DFT results

According to DFT (LDA), the (100) surface plane of ordered CdS0.5Se0.5 in Pmmn, #59 (9.7 Å film) (remark: doubtful: it includes the strain energy of another functional's geometry) has a surface energy of 0.78 J/m².
According to DFT-PBEsol, the (110) surface of Ta4Rh in I4/m (15.1 Å film) has a surface energy of 3.59 J/m².
At the N12 level, the (100) surface plane of β-PbO2 in P42/mnm, #136 (10.0 Å film) shows a surface energy of 0.73 J/m².
At the DFT-PBEsol level, the (010) surface of ScMoB2 in Amm2 (4.9 Å film) shows a surface energy of 3.38 J/m².
At the PET-OMat-S (machine-learned potential) level, the (010) surface plane of Ni5Ge in Cmmm, #65 (20.7 Å film) shows a surface energy of 2.41 J/m².
At the DFT-HSE06 level, the (100) surface of Fe8Zn in I4/mmm (8.4 Å film) (remark: doubtful: it includes the strain energy of another functional's geometry) shows a surface energy of 2.01 J/m².
At the DFT-r2SCAN level, the (110) surface of LaYAgZn in F-43m (7.7 Å film) shows a surface energy of 0.95 J/m².
According to DFT (LDA), the (010) surface plane of CoZrSi in P21/m, #11 (3.8 Å film) (remark: doubtful: it includes the strain energy of another functional's geometry) has a surface energy of 2.59 J/m².